zinc-blende aluminum antimonide, Co interstitial (Co_i); HSE06 hybrid DFT (remark: a lower state may be missing; a further charge may be stable; this method missed its lab check); most positive stable charge state: 1 e; lowest thermodynamically stable charge state: 0.00 e
zinc-blende gallium phosphide (F-43m), N interstitial (N_i); r2SCAN with HSE06 band edges (remark: a lower state may be missing); most positive stable charge state: 1 e; lowest thermodynamically stable charge state: -1 e
α-germanium telluride, Cu incorporated on the Ge sublattice (Cu_Ge); HSE06 hybrid DFT (remark: this method missed its lab check); most positive stable charge state: 0.00 e; lowest thermodynamically stable charge state: -1 e
hexagonal boron nitride, Gd incorporated on the B sublattice (Gd_B); HSE06 hybrid DFT; most positive stable charge state: 1 e; lowest thermodynamically stable charge state: -1 e
CuAu-I Ga0.5Al0.5As, Hf incorporated on the Al sublattice (Hf_Al), chemically ordered alloy; r2SCAN with HSE06 band edges (remark: this method missed its lab check); most positive stable charge state: 1 e; lowest thermodynamically stable charge state: 0.00 e
cubic SrTiO3 (Pm-3m), Cu on Sr's site; HSE06 hybrid DFT (remark: this method missed its lab check); most positive stable charge state: 1 e; lowest thermodynamically stable charge state: -1 e
2H-WS2 (P63/mmc), interstitial N; HSE06 hybrid DFT (remark: a lower state may be missing; this method missed its lab check); most positive stable charge state: 0.00 e; lowest thermodynamically stable charge state: -1 e
WO3 (P21/c), interstitial Li; DD-RSH-CAM (remark: a lower state may be missing; this method missed its lab check); most positive stable charge state: 1 e; lowest thermodynamically stable charge state: 0.00 e